Computed values

CaTiF5 (space group C2/c) was studied in HSE06, where its magnetic moment per atom equals 0.14 μ_B/atom.

Within vdW-DF3-opt2, Ba3 O9 Ti1 Zr2 (space group No. 164) is found to have a calculated lowest direct bandgap of 2.747 eV.

Within MACE-MPA-0 (machine-learned potential), La1 O2 (space group No. 139) is found to have a V/N of 14.0 Å³ per atom.

Within PBEsol, Pd1 Sb3 Zr2 (space group No. 115) (-1.5% biaxial strain parallel to (001)) is found to have a lowest q = 0 optical phonon frequency ν_opt (minus sign if imaginary) of 68.97 cm-1.

Within PBEsol, Rh1 Sn2 (space group No. 225) (-1% biaxial strain parallel to (001)) is found to have a DOS near EF (about ±0.2 eV) of 0.379 states/eV per atom, a mean Fermi velocity ⟨vF⟩ of 8.451 10⁵ m/s, a strain energy of 1.953 meV/atom and an average in-plane normal stress (+ tensile, − compressive) of -1.537 GPa.

CaLaPdZn (space group Amm2) was studied in HSEsol, where its DOS near EF (about ±0.2 eV) equals 0.623 states/eV per atom and its mean Fermi velocity ⟨vF⟩ equals 3.814 10⁵ m/s.

Within r2SCAN, Al2 As3 In5 P4 (space group No. 160) (+2.4% (0001) biaxial strain, out-of-plane dimension fixed) (remark: without LO-TO splitting) is found to have a maximum zone-center phonon frequency (no LO-TO splitting) of 422 cm-1.

double perovskite Ba2ScNbO6 (space group Fm-3m) was studied in HSE06, where its calculated band gap Eg equals 4.20 eV.

Cs2NaRhCl6 (space group Fm-3m) was studied in r2SCAN (remark: without LO-TO splitting), where its maximum zone-center phonon frequency (no LO-TO splitting) equals 310 cm-1.

Ge2Si (space group I41/amd) was studied in HSE06, where its calculated band gap Eg equals 1.10 eV.

Within PBEsol, Au1 C1 Cr1 Sc2 (space group No. 123) (P = 4 GPa) is found to have a lowest q = 0 optical phonon frequency ν_opt (minus sign if imaginary) of 98.30 cm-1.

Within r2SCAN+D3(BJ), S6 Sn3 Te2 Ti1 (space group No. 156) (uniaxially strained by -4.5% along [112̄0], zero transverse strain) is found to have a DOS near EF (about ±0.4 eV) of 0.275 states/eV per atom, a strain energy of 18.88 meV/atom and a uniaxial stress σ (positive in tension) of -5.815 GPa.

Bi1 La1 Ni1 (space group No. 216) was studied in WC, where its CBM effective mass equals 0.47 m_0.

Ni3 Pb1 (space group No. 194) was studied in HSE06, where its calculated band gap Eg equals 0.00 eV.

Within vdW-DF-cx, Ag4 Ca1 Sb2 (space group No. 166) is found to have a DOS near EF (about ±0.2 eV) of 0.162 states/eV per atom.

Within HSE06, In2 Zn1 Zr1 (space group No. 123) (remark: without LO-TO splitting) is found to have a maximum zone-center phonon frequency (no LO-TO splitting) of 207 cm-1.